DFT results

At the LC-ωPBE-D3(BJ)/SMD//B3LYP-D4 level, wet HF etching of the Si–O bond in Si(CH3)2–O of the cyclic organosilicate low-k model Si(CH3)2O(SiH2O), aqueous (3 further explicit waters, etchant at 1 mol/L, associative path) (remark: this method missed its lab check; the change with temperature is unreliable; a structure keeps a stray imaginary mode) shows a per-bond log10 TST rate (rate in s⁻¹) for 1 M etchant at T = 80 °C of 5.7.
At the ωB97M-V/SMD//B3LYP-D4 level, In–N bond cleavage in InCl2(H2O)-NHIn(OH)2(H2O) (a cluster model of InN) by HF together with H3O⁺ in aqueous solution (3 further explicit waters, etchant at 1 mol/L, its parts already together, a path on which the metal first binds the new group) (remark: this method missed its lab check; includes the metal's uptake of water; the metal may hold too few waters; forms with a further bridge, which can be much lower, were left out) shows an electronic energy of the entrance-channel complex relative to the separated-reactant asymptote of -194.2 kJ/mol, an electronic energy of the first saddle point (In–F bond formation) measured from the separated reactants of -174.3 kJ/mol, an electronic energy ΔE of the intact-bond intermediate with a new non-aqua ligand on the metal, measured from the isolated reactants of -200.5 kJ/mol and an electronic energy of the second transition state (In–N bond breaking with hydrogen transfer) with respect to the isolated reactants of -129.4 kJ/mol.